DFT results

r2SCAN+D3(BJ) gives MgGa2GeO6 (R3) a lowest optical phonon at the zone centre (negative if imaginary) of 176.2 cm⁻¹, a mean electronic relative permittivity of 3.713, a long-wavelength refractive index (mean over directions) of 1.927 and a birefringence (extraordinary less ordinary index) of -0.026. HSE06 predicts that the niobium phosphide NbP (Pnma) has a density of states within about 0.2 eV of the Fermi level of 0.301 states/eV per atom. PBEsol predicts that KICl (P1) has a mean electronic relative permittivity of 3.323 and a long-wavelength refractive index (mean over directions) of 1.823. PBEsol gives the Ti-Nb-Ru compound Ti3NbRu (R3m) a bulk modulus of 161 GPa. PBEsol gives the Mg-Ni-Cu-Zn compound MgNiCuZn (F-43m) a bulk modulus of 116 GPa. r2SCAN+SOC predicts that the calcium zinc telluride CaZn5Te6 (P-31m) (remark: doubtful: the cell and its end members may not have kept one structure) has an energy of mixing from CaTe and ZnTe in the P63/mmc structure of 42.62 meV/atom. r2SCAN predicts that Ba2AlNbO6 (Fm-3m) has a formation energy of -3.23 eV per atom. HSE06 gives ZnRhCuSi (F-43m) a formation energy of -0.23 eV per atom. HSE06 predicts that MoSi2-type Ti2Pd (I4/mmm) (-2.25% uniaxial strain along [100], other dimensions held) has a calculated band gap of 0.00 eV. r2SCAN predicts that Ag2Sn3 (P-3m1) (on the lattice of Ag2In3) has a density of states within about 0.2 eV of the Fermi level of 0.397 states/eV per atom. r2SCAN gives the beryllium cadmium selenide BeCdSe2 (Cm) (under biaxial strain of -2.25% in the (010) plane) a lattice constant a of 12.77 Å, a lattice constant b of 3.991 Å, a lattice constant c of 6.900 Å, a density of 5.337 g/cm³, a mean distance to the nearest neighbour of 2.315 Å and a shortest distance from Cd to its first shell of neighbours of 2.602 Å. rVV10 predicts that SbO (P-3m1) (remark: without LO-TO splitting) has a highest zone-center phonon of 346 cm⁻¹. rMS-RPBEl gives Mg4STe3 (Cm) (under biaxial strain of +2% in the (001) plane) a volume of 32.2 Å³ per atom. LDA predicts that the Ti-Rh-Ag compound TiRhAg2 (I4/mmm) (external pressure of 4.5 GPa) has a density of states within about 0.2 eV of the Fermi level of 0.405 states/eV per atom and a mean Fermi velocity of 4.189 10⁵ m/s. BLYP gives the strontium gallium aluminum sulfide SrGaAlS4 (P4/nbm) (lattice fixed to that of BaGaAlS4) a calculated smallest direct gap of 2.525 eV. WC gives MnCo5Ni2 (I4/mmm) a density of states within about 0.2 eV of the Fermi level of 1.192 states/eV per atom, a spin polarisation near the Fermi level of -34.05 % and a largest spin moment on one atom of 2.779 μB. PET-OMat-S (machine-learned potential) gives the Sr-Au-Al compound Sr2AuAl (R3m) (remark: without LO-TO splitting) a highest zone-center phonon of 244 cm⁻¹. r2SCAN predicts that Ti5VNiPd (Pmm2) (+3% biaxial strain in the (100) plane) has a density of states within about 0.2 eV of the Fermi level of 1.070 states/eV per atom, an energy relative to the unstrained cell of 20.96 meV/atom and a mean in-plane stress, positive in tension of 6.994 GPa. PBEsol predicts that TaP4 (C2/c) has a phonon-limited resistivity at 300 K of 25.1 μΩ cm. HSE06 gives HgIn2Te3Se (Cm) a volume of 34.6 Å³ per atom. r2SCAN+D3(BJ) gives LaLuY2O6 (Pm) (remark: doubtful: it includes the strain energy of another functional's geometry) a formation energy of -3.82 eV per atom. HISS gives Ca2N2Se (C2/c) (remark: doubtful: it relaxed to a cell whose proportions differ from the given one's by over 8%) a calculated band gap of 0.67 eV. HSE06 gives the Mg-Rh-Ga compound Mg3RhGa2 (Immm) (remark: doubtful: it relaxed to a cell whose proportions differ from the given one's by over 8%; without LO-TO splitting) a highest zone-center phonon of 291 cm⁻¹. PBEsol gives CsK2OCl (P4/mbm) a calculated smallest direct gap of 0.701 eV. r2SCAN predicts that CSi9 (R3m) has a density of 2.414 g/cm³, a mean distance to the nearest neighbour of 2.217 Å, a lattice constant a of 3.713 Å, a lattice constant c of 45.77 Å and a mean distance from the C site to its 4 nearest neighbours of 2.140 Å. PBEsol gives the sodium rhodium selenide NaRhSe2 (R3m) a lowest optical phonon at the zone centre (negative if imaginary) of 107.8 cm⁻¹. SevenNet-0 (machine-learned potential) gives Cu3Al3SeS5 (P31m) a shear modulus (Hill average) of 22.90 GPa, a Young's modulus (Hill average) of 61.96 GPa, a highest zone-centre vibration of the computed cell of 486.2 cm⁻¹, an energy of mixing from CuAlSe2 and CuAlS2 in the P3m1 structure of 12.59 meV/atom, a Poisson's ratio (Hill average) of 0.353 and a longitudinal speed of sound in a polycrystal of 5.266 km/s. PET-OMAD-S (machine-learned potential) predicts that hexagonal ZnSe (external pressure of 1 GPa) has a shear modulus (Hill average) of 28.60 GPa, a Young's modulus (Hill average) of 75.32 GPa, an elastic constant C11 of 109.4 GPa, an elastic constant C12 of 53.74 GPa, an elastic constant C13 of 40.81 GPa and an elastic constant C33 of 127.0 GPa. In experiments on ZnSe (F-43m) at ambient pressure, the shear modulus is 29 GPa (polycrystal, 298 K) and the Young's modulus is 71 GPa (polycrystal). HISS gives inverse Heusler Mn2RuSn (under biaxial strain of -0.5% in the (111) plane) a calculated band gap of 0.00 eV. PBEsol gives the Pt-Ga compound Pt7Ga (Fm-3m) (remark: doubtful) a density of states within about 0.2 eV of the Fermi level of 1.143 states/eV per atom. PBEsol predicts that the strontium platinum oxide Sr2PtO4 (Cmmm) has a bulk modulus of 97 GPa. LDA gives the barium lanthanum oxide Ba3La4O9 (R32) (remark: doubtful: it includes the strain energy of another functional's geometry) a formation energy of -3.39 eV per atom.